{"formula": "Ag atom occupying an Ta site in amorphous TaB2", "case": "unweighted average over sites", "xc": "RPBE on r2SCAN geometries", "remark": "not checked against measurements; a learned potential made the glass; some hops end in hardly any well; some hops differ from the host atom's; sites were chosen for an easy hop of the host's atom", "activation energy of the vacancy hop relative to Ta's own (barrier difference less binding) [eV]": -1.95}
{"formula": "vanadium in place of an tantalum atom in amorphous Ru50Ta50", "case": "unweighted average over sites", "xc": "RPBE on r2SCAN geometries", "remark": "the same calculation in r2SCAN missed its lab check; a learned potential made the glass; only 1 site gave a value; sites were chosen for an easy hop of the host's atom", "activation energy of the vacancy hop relative to Ta's own (barrier difference less binding) [eV]": -0.42}
{"formula": "Ge atom occupying an Ta site in amorphous TaN", "case": "unweighted average over sites", "xc": "RPBE on r2SCAN geometries", "remark": "not checked against measurements; a learned potential made the glass; some hops don't start from their lowest state; some hops end in hardly any well; the glass settled further at some sites; some hops differ from the host atom's; sites were chosen for an easy hop of the host's atom", "activation energy of the vacancy hop relative to Ta's own (barrier difference less binding) [eV]": -1.21}
{"formula": "Zr on Ta's site in amorphous Ru50Ta50", "case": "mean over sites", "xc": "RPBE on r2SCAN geometries", "remark": "the same calculation in r2SCAN missed its lab check; a learned potential made the glass; only 2 sites gave a value; sites were chosen for an easy hop of the host's atom", "activation energy of the vacancy hop relative to Ta's own (barrier difference less binding) [eV]": -0.55}
{"formula": "Rh atom occupying an Ta site in amorphous Ta50N32O18", "case": "unweighted average over sites", "xc": "PBEsol on r2SCAN geometries", "remark": "not checked against measurements; a learned potential made the glass; some hops end in hardly any well; some hops differ from the host atom's; sites were chosen for an easy hop of the host's atom", "activation energy of the vacancy hop relative to Ta's own (barrier difference less binding) [eV]": 0.27}
{"formula": "Li atom occupying an Ta site in amorphous Ru50Ta50", "case": "unweighted average over sites", "xc": "PBEsol on r2SCAN geometries", "remark": "the same calculation in r2SCAN missed its lab check; a learned potential made the glass; only 2 sites gave a value; sites were chosen for an easy hop of the host's atom", "activation energy of the vacancy hop relative to Ta's own (barrier difference less binding) [eV]": -0.65}
{"formula": "Ag atom occupying an Ta site in amorphous Ru50Ta50", "case": "unweighted average over sites", "xc": "PBEsol on r2SCAN geometries", "remark": "the same calculation in r2SCAN missed its lab check; a learned potential made the glass; only 2 sites gave a value; sites were chosen for an easy hop of the host's atom", "activation energy of the vacancy hop relative to Ta's own (barrier difference less binding) [eV]": -0.18}
{"formula": "Na on Ta's site in amorphous TaC", "case": "mean over sites", "xc": "RPBE on r2SCAN geometries", "remark": "not checked against measurements; a learned potential made the glass; some hops end in hardly any well; some hops differ from the host atom's; only 2 sites gave a value; sites were chosen for an easy hop of the host's atom", "activation energy of the vacancy hop relative to Ta's own (barrier difference less binding) [eV]": -1.15}